r²SCAN+rVV10 gives orthorhombic KSr₂YSe₄ (Cmmm) a formation energy of -2.22 eV atom⁻¹.

r2SCAN predicts that monoclinic RbCd₃PdO₅ (P2/m) has a formation energy of -1.05 eV atom⁻¹.

r²SCAN+U predicts that monoclinic LiFe₂F₆ (C2) has a mass density of 3.96 g/cm³ and an energy relative to the most stable decomposition products of 16 meV atom⁻¹.

a learned potential, which relaxed it where DFT didn't predicts that monoclinic KFeGe₂O₆ (Cm) has an equilibrium volume predicted by a machine-learned interatomic potential of 12.76 Å^3/atom, a ΔE_f (MLIP-only relaxation) of -1.913 eV atom⁻¹ and an energy above hull after MLIP-only relaxation of 84 meV atom⁻¹.